First-principles data

r²SCAN predicts that diffusion of S along the Σ11 (113)[11̄0] symmetric tilt GB in fcc Ir (remark: this method missed its lab check) has a S_Ir–V_Ir pair migration barrier along [11̄0] of 1.88 eV, a S_Ir–V_Ir pair migration barrier along [332̄] of 2.59 eV, a diffusion barrier of the S interstitial or interstitialcy along [11̄0] of 1.70 eV and a diffusion barrier of the S interstitial or interstitialcy along [332̄] of 2.03 eV.
HISS gives a missing tungsten atom in tungstenite (tungsten disulfide) in P6₃/mmc, #194 (μ_tot(q = -2) = 2 μB, μ_tot(q = -3) = 1 μB) (remark: the spin is unsure; an unsure charge correction) a mass-weighted displacement ΔQ between charge states -2 and -3 of 1.03 amu^½ Å and a largest single-atom relaxation between charge states -2 and -3 of 0.04 Å.
ωB97X-D3(BJ) predicts that the Zn(C₂H₄)(C₂H₅)···OH product complex formed by gas-phase abstraction from Zn(C₂H₅)₂ by atomic oxygen (triplet state) has a scissile C–H bond distance of 4.90 Å, a bond order (Mayer) of the C–H bond broken on going from reactants to products of 0.00, an O–H distance (bond formed in the reaction) of 0.96 Å and an O–H Mayer BO (bond made in the reaction) of 0.96.
RPBE gives Nb substituting for Rh at the Σ3 (111)[11̄0] symmetric tilt grain boundary in RhAl with the CsCl structure (solute concentration at the boundary of 1 atom/0.61 nm²) (remark: not checked against measurements; the fracture surfaces are metastable) a Rice-Wang change in cleavage work per impurity atom (negative when embrittling), impurity left in place on cleavage of 0.68 eV.
HSE06 gives the germanium-vacancy pair (Ge_{Y}–v_{Y}) in cubic yttrium oxide (charge -1, spin 1/2, on the Y site with 6 O at a mean 2.28 Å and the Y site with 6 O at a mean 2.28 Å, about C1 symmetry, nucleus: O with 2 Y at 2.21 to 2.22 Å, with the most spin) (remark: this charge is never the stable one) a ¹⁷O isotropic hyperfine coupling constant of -36.8 MHz, a ¹⁷O anisotropic hfi parameter (A∥ − a)/2 of -129 MHz, a ¹⁷O quadrupolar coupling constant CQ of -16.2 MHz, an EFG asymmetry parameter η of 0.03, a site spin magnetisation (Voronoi-cell integration) of 0.900 electrons and a Ns↑ − Ns↓ in the atom's PAW sphere of 0.011 electrons.
RPBE predicts that a single Hf adatom at an A step (with a square microfacet) of Pd(111) (remark: the adatom is metastable, as it's lower once it enters or rearranges the surface; the slab's magnetism may be an artefact) has an adatom energy at the step bottom relative to the terrace of -1.300 eV.
r2SCAN-D4//ωB97X-D3(BJ) gives the gas-phase dissociative electron attachment e⁻ + Ti(NCO)(NMe2)3 → Ti(NCO)(NMe2)2 + NMe2⁻ (remark: not checked against measurements) a thermochemical threshold at 0 K of 2.98 eV.
ωB97X-D3(BJ) gives the gas-phase protolysis InF3 + (CH3)3CNH2 → In((CH3)3CNH)F2 + HF a reacting In-F bond length in reactant 1 of 1.92 Å, an In-F Mayer BO (reacting bond, reactant 1) of 0.91, an In Hirshfeld charge (first reactant) of 0.99 e, a second reactant's reacting H–N bond length of 1.02 Å and a second-reactant Mayer bond order for the H–N bond that undergoes reaction of 0.99.
HSE06 predicts that near-interface H interstitial in the o-HfO₂(100)/a-SiO₂ stack (site in a-SiO₂ at 0.9 Å from interface no. 1, bound to 1 O in the +1 state and to 1 Si in the -1 state) (remark: one site in one model; a metastable level; the H stays a proton, with its electrons on the stack's own atoms; this method missed its lab check; includes rebonding) has an optical charge transition level from 0 to +1 with respect to the VBM of orthorhombic-phase HfO₂, positive upward of 3.80 eV, a relaxation energy after the vertical transition from charge 0 to +1 of 1.97 eV and a mass-weighted displacement ΔQ between charge states +1 and 0 of 5.7 amu^½ Å.
rev-vdW-DF2 predicts that CH₃CH₂I on Mo(110) in the presence of preadsorbed Cp (2.3 × 10¹⁴ cm⁻²) (periodic surface cell of 1.75 square nanometres) has a net charge of the adsorbed species by Bader analysis of -0.24 e, an adsorption-induced work function change of -0.07 eV and a highest-frequency harmonic mode of the adsorbate of 3048 cm^-1.
r²SCAN predicts that a Ga atom (bonded to 4 O; 3.87 Å from the defect) at interstitial H (charge -1; as a hydroxyl; nearest metals Ga at 2.4 Å, Zn at 2.7 Å, Ga at 2.7 Å, Ga at 3.0 Å and Zn at 3.1 Å) in Ga-Zn-O in the amorphous phase (Ga:Zn at. ratio 2:1) (remark: not checked against measurements; a learned potential made the glass; metals trap two of the electrons; without the cell's charged background, about 0.2 eV higher per unit of positive charge; with the core hole its sign may differ) has an initial-state Ga 1s core-level shift (CLS) from the mean Ga binding energy in the defect-free film of 0.52 eV and a Ga 1s binding energy shift in the initial-state approximation, relative to the same atom without the defect of 0.08 eV.
r2SCAN ΔSCF on r2SCAN+rVV10 geometries gives a surface O atom (bonded to O and 2 Hf; level with the adsorbate-free surface's top heavy atom; one of 2 alike) beside reacted F2 (split into 2 × F (on Hf)) on pristine monoclinic HfO₂(001) (coverage 0.95 × 10¹⁴ cm⁻²) (remark: its lab check passed, but had no case like this; the surface is metastable, as it has a lower form; other products may be lower) an initial-state O 1s chemical shift referenced to the substrate signal of 1.36 eV.
PBEsol predicts that Ga_Au at the 60° 1/2⟨110⟩ dislocation in gold in Fm3̄m, #225 (b = 1/2⟨110⟩, line direction ⟨110⟩, slip plane (111), defect spacing of 8.7 Å along the line) has a dNN(Ga) at the dislocation core of 2.64 Å, a net charge of Ga at the dislocation core from Löwdin population analysis of -1.08 e, a distance r from the core center, most stable site of 6.1 Å and a ΔV/V (Voronoi) of its most favorable site in the clean core of 0.0 %.
LAK on r2SCAN geometries predicts that an O atom (bonded to 3 In and 1 Zn; 3.34 Å from the defect) at an O vacancy holding one H (charge -1; as H on metal; the missing O was bonded to 4 In; nearest metals In at 1.9 Å, In at 2.1 Å, In at 2.4 Å, In at 2.9 Å and Ga at 3.5 Å) in amorphous phase of In-Ga-Zn-O with 3:2:1 cation stoichiometry (remark: such values missed their lab check; a learned potential made the glass; it may ionize in a larger cell; metals trap two of the electrons, and in HSE06 such forms are almost never as stable as charge +1) has an electric quadrupole coupling constant C_Q of the O-17 nucleus of 0.89 MHz.
ωB97X-D3(BJ) predicts that gaseous Zr(NMe2)3(OSiH3) (name: tris(dimethylamido)(siloxo)zirconium) has a charge on the Zr atom from Hirshfeld population analysis (HPA) of 0.72 e, a Hirshfeld charge per dimethylamido ligand of -0.13 e and a Hirshfeld charge of the OSiH3 ligand of -0.33 e.
rev-vdW-DF2 predicts that adsorbed CH₃CHI on Rh(111) with preadsorbed CH₂CHCH₂ at 3.0 per nm² (periodic surface cell of 1.01 square nanometres) (remark: the layer rearranges into a higher form than its reference, and a lower one may exist; an adsorbed state may be short-lived) has a nearest-neighbour C_ads–Rh_surf distance of 2.01 Å, a nearest-neighbour I_ads–Rh_surf distance of 2.65 Å, a C-H bond length of the adsorbed species of 1.10 Å, an intramolecular C–C bond length of the adsorbed species of 1.51 Å and a C-I bond length of the adsorbed species of 2.27 Å.